| compound | space group | case | theory | remark | result |
|---|---|---|---|---|---|
| TiFe$_2$Co$_2$Au | Imm2 | biaxially strained by +2% in the (001) plane, cell otherwise fixed | r²SCAN | doubtful | average distance from each atom to its closest neighbor 2.538 Å; minimum first-shell distance around Fe 2.414 Å; distance from iron to the furthest atom in its first coordination sphere 2.484 Å |
| In$_4$GaAlP$_6$ | P3m1 | - | PBEsol | doubtful: two programs disagree under PBEsol | E$_f$ -0.27 eV per atom |